Computed values

DFT-HSE06 gives trigonal MgCrF6 (P312, No. 149) a calculated least direct gap of 3.21 eV.
DFT-r2SCAN predicts that Nb4VMo5 (P4/mmm) has a unscreened plasma energy of free electrons of 7.85 eV, a least unscreened plasma energy over polarisations of 7.31 eV, a lowest plasmon of 11.16 eV, a plasmonic quality −ε1/ε2 at 633 nm of 0.11, a sunlight absorbed by an opaque piece of 32 % and a daylight through a 10 nm film of 17 %.
DFT-r2SCAN gives trigonal La3CuAl2O9 (P-3m1, No. 164) a hole mass (in the ab plane) of 1.3 m_e and a hole mass (along c) of 4.3 m_e.
DFT-r2SCAN gives orthorhombic WMnP (Pnma, No. 62) a mean Bader charge (W) of 0.77 e, a mean Bader charge (Mn) of 0.44 e and a mean Bader charge (P) of -1.21 e.
r2SCAN+rVV10 predicts that rhombohedral Rb3Ac3PuS8 (R-3m, No. 166) has a magnetic moment of 0.3 μB per atom.
DFT-r2SCAN predicts that tetragonal La2MgIr2 (P4/mbm, No. 127) has a calculated band gap of 0.0 eV.
DFT-HSE06 gives triclinic V3SeI7 (P1, No. 1) a calculated band gap of 1.4 eV.
DFT-r2SCAN predicts that tetragonal Fe3Co (I4/mmm, No. 139) has a mean Bader basin volume (Fe) of 11.3 Å³ and a mean Bader basin volume (Co) of 12.0 Å³.